DFT results

At the r2SCAN level, Cu1 S6 Sc7 in No. 148 shows a total magnetic moment per atom of 0.00 μB/atom.

At the r2SCAN level, K1 Se1 Te2 Th2 in No. 164 shows a total magnetic moment per atom of 0.00 μB/atom.

According to r2SCAN, Mg11 O24 Pd1 Zr6 in No. 8 has a total magnetic moment per atom of 0.00 μB/atom.

According to r2SCAN, Sc8C3O5 in P4132 has a total magnetic moment per atom of 0.00 μB/atom.